According to TM, Ge2BiGaTe5 in R3m has a N(E) within ~0.4 eV of EF of 0.339 states/eV per atom.

At the r2SCAN level, Ca replacing Y (CaY) (14-fold site) in Mg3Y4Ir in P4/mmm (substitution level 1/16) shows a N(E) within ~0.4 eV of EF of 0.738 states/eV per atom.